First-principles data

Calculations on Hf on Si's site next to a vacancy of O in alpha-quartz SiO2 (space group P3221) (charge 0) with r²SCAN (remark: the vacancy's electrons may be shared out unevenly) yield a Bader charge of one O atom 3.9 Å from the defect center of -1.62 e and a Bader charge of one Si atom 4.5 Å from the defect center of 3.23 e.